DFT results

According to r2SCAN meta-GGA, rhombohedral Al3AgY2 [R-3m, #166] (spin-orbit: if heavy) has an α²F-weighted log-average phonon energy from r2SCAN, including any correction for SOC of 18.1 meV, a r2SCAN London penetration depth λL in the clean limit, including any SOC correction of 50 nm, a ξ0 (clean limit, r2SCAN + any SOC correction) of 5062 nm and an electron–phonon coupling constant times mean square phonon energy (r2SCAN, including any spin–orbit correction) of 161 meV². According to r2SCAN meta-GGA, tetragonal Co3Fe13 [P4/mmm, #123] has a bulk elastic modulus of 192 GPa. According to r2SCAN meta-GGA, beta′-RuNb has a G of 59 GPa and a Young's modulus of elasticity of 164 GPa. According to r2SCAN+rVV10, a (001)-oriented orthorhombic MoNb8 surface [Fmmm, #69] has a vacuum work function of 4.65 eV. At the r2SCAN meta-GGA level, Bi2Mg4O9 [P-3c1] shows a density of 6.35 g cm⁻³, an energy relative to competing phases of -8 meV atom⁻¹ and an E_coh per atom of 4.50 eV/atom. According to r2SCAN meta-GGA, cubic In3Th [Pm-3m, #221] has a magnetic moment of 0.00 μ_B/atom. At the an independent-particle absorption spectrum (r2SCAN, shifted to HSE06's gap) level, Mn2CrO4 [C2/c] shows a Δn(ω→0) in the IPA of 0.161, a polarization anisotropy of the absorption onset of 0.06 eV, an independent-particle refractive index in the long-wavelength limit of 2.22, an IPA optical dielectric constant of 4.93, a maximum theoretical power conversion efficiency (PCE) of a solar absorber layer 50 nm thick of 3.4 % and a calculated blueshift of the optical absorption onset from the electronic band gap of 0.08 eV. At the r2SCAN meta-GGA level, Bi2ZnO5 [Pbca] shows a magnetic moment of 0.00 μ_B/atom.